DFT results

crystal & system & method & remark & result \\
\hline
lone Cl2 molecule on free-standing 2D h-BN with an 16-atom vacancy of four rings in a pyrene arrangement, the pore rim of 10 atoms each carrying one H & after relaxation the defect differs on its two sides, one called upper & RPBE-D3(0) on r2SCAN+rVV10 geometries & r2SCAN+rVV10 missed its lab check on the few such cases measured; the molecule can also react with the sheet & adsorption energy (in its physisorption well on the way in from above, negative if bound) -0.292 eV \\
atomic O on the FM Ni(100) surface & lowest-energy site at a coverage of 1.8 O/nm² & rev-vdW-DF2 & this method missed its lab check on pure metals & energy of adsorption per O atom from H2O gas with release of H2 gas (negative for an exothermic process) -0.42 eV \\
atomic chlorine adsorbed on the silicon-terminated (10-12) surface of NbSi2 & lowest-energy site at a coverage of 1.0 Cl/nm² & RPBE on rescaled rev-vdW-DF2 geometries & the same calculation in rev-vdW-DF2 missed its lab check on pure metals; a host atom moved far off its site & Cl adsorption energy relative to gas-phase HCl − ½ H2, negative when exothermic -0.85 eV \\
atomic Si on the Rh(110) surface & 1.6 Si atoms/nm², most stable site & BEEF-vdW on rescaled rev-vdW-DF2 geometries & the same calculation in rev-vdW-DF2 missed its lab check on pure metals & adsorption energy of Si from solid Si, negative for exothermic adsorption -1.74 eV \\
clean (110)-oriented GaSb surface & reaction InCH3(g) → InCH3* (adsorption of a growth species), 1.58 nm² supercell & RPBE//r2SCAN+rVV10 & not checked against measurements & energy of the adsorbed system relative to the separated surface and adsorbate -1.07 eV \\
clean (110)-oriented InAs surface & reaction InCH3(g) → InCH3* (adsorption of a growth species), 1.57 nm² supercell & ωB97M-V//r2SCAN+rVV10 & not checked against measurements & energy of the adsorbed system relative to the separated surface and adsorbate -1.56 eV \\